Calculations on Bi1 Cl6 Li1 in No. 148 (uniaxial strain ε = -1% along [0001]) with PBEsol yield an average strain perpendicular to the loading direction of 0.429 %.